{"formula": "CoCrFe4", "sg": "P4/mmm, tetragonal", "xc": "r²SCAN", "enthalpy of formation [eV/atom]": 0.02}